{"compound": "CuPd4Sr2Ge3", "space_group": "P-4m2", "method": "r²SCAN", "ε′(633 nm)": -8.2, "ε2 at 633 nm": 10}
{"compound": "CaV2TeO8", "space_group": "C2/m", "method": "r²SCAN", "Bader volume averaged over Ca sites [Å^3]": 12.4, "Bader volume averaged over V sites [Å^3]": 7.8, "Bader volume averaged over Te sites [Å^3]": 13.4, "Bader volume averaged over O sites [Å^3]": 16.9}